DFT results

With r²SCAN+rVV10, we obtain for polar orthorhombic HfO2 (space group Pca2₁) (+2% biaxial strain in the (011) plane of the film) a cell volume divided by the number of cation sites of 33.91 Å3, an average polar distortion amplitude per anion, measured from the fluorite positions of 0.268 angstrom and a mean of the two in-plane normal stresses (positive in tension) of 7.2 GPa.

With r²SCAN-D4/SMD//B3LYP-D4, we obtain for rupture of the Ge–Si linkage of Ge(SiH3)(OH)2-SiH3 (a molecular model of SiGe) on attack by HF together with HCl in water (3 extra explicit H2O, [preassociated etchant] = 1 M, associative mechanism) (remark: this method missed its lab check; the change with temperature is unreliable; ωB97M-V's barriers for Ge and SiGe are far above those from measured etch rates) a decadic logarithm of the Eyring–Polanyi rate per bond in s⁻¹ at 80 °C with the pre-formed etchant complex at 1 mol dm⁻³ of -8.5.